LaIr$_4$Ge$_6$ (I-42m, #121)
functional: DFT-r2SCAN
density: 11.15 g/cm³
energy above competing phases: 32 meV/atom
cohesive energy: 5.60 eV/atom
states at Fermi level: 0.20 per eV per atom

ZrSeS$_2$ (P2$_1$/m, #11)
functional: vdW-DF3-opt2
density: 4.43 g/cm³
energy above competing phases: 62 meV/atom

YCuTe2 (P2/m)
functional: r2SCAN+rVV10
density: 6.16 g/cm³
energy above competing phases: 22 meV/atom
cohesive energy: 4.43 eV/atom

Ba$_2$IrO$_5$ (Pnma, #62)
functional: DFT-r2SCAN
density: 7.53 g/cm³
energy above competing phases: -19 meV/atom
cohesive energy: 5.24 eV/atom

Bi$_5$Ir$_2$O$_{12}$ (C2/m, #12)
functional: DFT-r2SCAN
density: 9.79 g/cm³
cohesive energy: 4.27 eV/atom
states at Fermi level: 0.24 per eV per atom

Cu2HgSnTe4 (I-42m)
functional: DFT-r2SCAN
density: 6.56 g/cm³
energy above competing phases: 0 meV/atom
cohesive energy: 2.76 eV/atom
states at Fermi level: 0.03 per eV per atom
experimental value: density = 6.81 g/cm³ (tetragonal, calculated from X-ray cell)

Mo3RbTe3 (P63/m)
functional: r2SCAN+rVV10
density: 6.51 g/cm³
energy above competing phases: -75 meV/atom
cohesive energy: 4.35 eV/atom

K$_3$GdF$_6$ (P2$_1$/c, #14)
functional: DFT-r2SCAN
density: 3.42 g/cm³
energy above competing phases: 33 meV/atom
cohesive energy: 4.70 eV/atom

HfRh3B (Pm-3m)
functional: DFT-r2SCAN
density: 12.03 g/cm³
energy above competing phases: 43 meV/atom
cohesive energy: 6.59 eV/atom
states at Fermi level: 0.02 per eV per atom

Sr2CaRh (Cmcm)
functional: DFT-r2SCAN
density: 3.75 g/cm³
energy above competing phases: 36 meV/atom
cohesive energy: 2.98 eV/atom
states at Fermi level: 0.61 per eV per atom

Bi4GeSe7 (P-3m1)
functional: r2SCAN+rVV10
density: 7.24 g/cm³
energy above competing phases: 16 meV/atom
cohesive energy: 3.14 eV/atom

ThAu2 (P6/mmm)
functional: r2SCAN+rVV10
density: 15.50 g/cm³
energy above competing phases: -66 meV/atom
cohesive energy: 5.42 eV/atom
states at Fermi level: 0.51 per eV per atom